Computed values

* gaseous RhMeF⁺, triplet, cation of: fluoro(methyl)rhodium: ωB97M-V//ωB97X-D3(BJ) (remark: the singlet is spin-contaminated, so the true gap may differ much) singlet–triplet electronic energy gap (E_S − E_T) 0.15 eV
* rutile SnO2 with 7.0 substitutions per nm² (2 Cl for one O) on its originally clean (110) facet, reaction O(surface) + Cl2(g) → 2 Cl(surface) + 1/2 O2(g), cell area 1.29 nm²: r2SCAN+rVV10 (remark: not checked against measurements; a rebuilt layer, which a real surface needn't reach; sensitive to the slab's thickness) average reaction energy from zero to this coverage -0.39 eV
* clean Si(001)-2×1 having a lone gallium atom in the subsurface position just under the site, reaction Si2H6(g) → Si2H5* + H* (dissociative adsorption) at the two atoms of one dimer (bare Si and bare Si), surface supercell of 2.36 nm²: r2SCAN+rVV10 ZPE contribution to the surface reaction barrier E_a, referenced to the adsorbed reactant 0.00 eV, ΔZPE of the transition state relative to the separated reactants 0.01 eV, ZPE correction to the adsorption energy of the unreacted adsorbed state 0.01 eV, ΔZPE of reaction (separated reactants → product) 0.04 eV
* 2H-MoS2 (P63/mmc) substitutionally doped with arsenic to 3.7×10²⁰ cm⁻³ (1% of the sulfur sites), layered bulk, neutral dopants in a periodic supercell, undoped r2SCAN+rVV10 lattice parameters, without SOC: r2SCAN on r2SCAN+rVV10 geometries (remark: not checked against measurements) energy shift of the top of the valence band on doping, with the cores of the host atoms lined up 0.039 eV, spectral weight retained by the valence band edge 98 %, arsenic character of the valence band edge 1.1 %, E_C(doped) − E_C(undoped) with the host cores aligned 0.010 eV, retained spectral weight at the conduction band minimum (CBM) 99 %, As contribution to the conduction band minimum 0.1 %